crystal	space group	case	theory	surface energy [J m-2]
TiNbC2	P4/mmm	(110) surface, 6.6 Å film	DFT (PBEsol)	1.68